Calculated properties

Task: estimate the LAK ΔSCF on r²SCAN geometries result for an In atom (with a share of the trapped electrons; neighbours O at 2.11, 2.21 and 2.39 Å; nearest metal Ga at 2.97 Å; 1.5 Å from the defect) at an O vacancy (charge 0; the missing O was bonded to 1 In, 1 Ga and 2 Zn; nearest metals In at 1.5 Å, Ga at 1.8 Å, Zn at 2.2 Å, Zn at 2.7 Å and Ga at 3.5 Å) in amorphous InGaZnO4 quenched at 3 K/ps (remark: not checked against measurements; a learned potential made the glass; includes a lasting rearrangement of the glass).
Answer: core-level In 3d binding-energy shift (relative to its element's mean in the defect-free film) -0.26 eV